Computed values

According to PET-MAD-S 1.6 (machine-learned potential), Ga6As5Sb (P3m1) has a lowest optical phonon frequency at Γ (imaginary shown as negative) of 35.79 cm-1, a Tr(κL)/3 at 300 K of 21.84 W/(m·K), a lattice thermal conductivity κ⊥ (normal to c) at 300 K of 25.32 W/(m·K), a κL along the c axis at 300 K of 14.88 W/(m·K) and an isotopically pure lattice thermal conductivity κ_pure at 300 K, averaged over x, y and z of 22.30 W/(m·K).

At the PBEsol level, TiPd4 (I4/m) (on the lattice of CrPd4) shows a lowest optical phonon frequency at Γ (imaginary shown as negative) of 132.5 cm-1.

At the MACE-MPA-0 (machine-learned potential) level, Mo2RhNi (Pmmm) shows a lowest optical phonon frequency at Γ (imaginary shown as negative) of 101.6 cm-1.

According to PET-OMat-S (machine-learned potential), trigonal Al3P2As (P3m1, trigonal) has a lowest optical phonon frequency at Γ (imaginary shown as negative) of 74.93 cm-1, a Tr(κL)/3 at 300 K of 47.29 W/(m·K), a lattice thermal conductivity κ⊥ (normal to c) at 300 K of 54.33 W/(m·K), a κL along the c axis at 300 K of 33.19 W/(m·K) and an isotopically pure lattice thermal conductivity κ_pure at 300 K, averaged over x, y and z of 47.29 W/(m·K).

According to HSE06, triclinic In4S2Te3Se (P1, triclinic) has a lowest optical phonon frequency at Γ (imaginary shown as negative) of 35.21 cm-1.

At the PBEsol+D3(BJ)-ATM level, tetragonal RbCsTe (P4/nmm, tetragonal) (-3% biaxial strain in the (001) plane) shows a lowest optical phonon frequency at Γ (imaginary shown as negative) of 39.31 cm-1, an orientationally averaged electronic relative permittivity εr,∞ of 3.725, a long-wavelength refractive index n∞ averaged over polarisation directions of 1.930 and a double refraction (ne − no) of 0.022.

At the r2SCAN level, tetragonal MnAuSb (P4/nmm, tetragonal) (remark: not the ground state; doubtful) shows a lowest optical phonon frequency at Γ (imaginary shown as negative) of -33.23 cm-1.

According to r2SCAN, orthorhombic MoW4 (Fmmm, orthorhombic) (+2.4% uniaxial strain along [010], other dimensions held) has a lowest optical phonon frequency at Γ (imaginary shown as negative) of 80.57 cm-1.